First-principles data

Calculations on an O atom (neighbours Zn at 2.02 Å (which has 4 O), In at 2.13 Å (5 O), In at 2.14 Å (6 O), In at 2.27 Å (6 O)) in am-InGaZnO4 (quenched structure 2, no defects, broadening of 1 eV, energy axis shifted so the ZnO peak matches experiment) with r²SCAN with a full core hole (remark: such values missed their lab check; a learned potential made the glass) yield a leading-edge position of the O K-edge XAS at σ_abs = 0.25 Mb of 531.85 eV, an O K-edge XAS centroid (528–548 eV) of 538.28 eV, an O K-edge XANES peak energy (peak 1 of 5) of 533.2 eV, an O K-edge XAS peak position (peak 2 of 5) of 535.5 eV, an O K-edge absorption peak energy (3rd of 5 peaks) of 537.2 eV and a location of the 4th of 5 maxima in the O K-edge absorption cross-section of 542.5 eV.